With HSE06, we obtain for Co$_{4}$Cs$_{7}$F$_{15}$ (No. 14) a max abs(m) in Co atomic spheres of 2.62 μ_B.